tetragonal Pt2AgAu5 (I4/mmm, No. 139)
functional: GGA-PBEsol
DOS near E_F (about ±0.4 eV): 0.445 states/eV per atom
maximum zone-centre vibrational frequency of the computational cell: 178.8 cm-1
mixing energy relative to PtAg3 and PtAu3 in the Pm-3m structure: -17.83 meV per atom

monoclinic Zn2Cd4Te5Se (Cm, No. 8)
functional: PET-MAD-S 1.6 (machine-learned potential)
transverse wave speed c_T in a polycrystalline solid: 1.629 km/s
Debye temperature from elastic constants: 171.9 K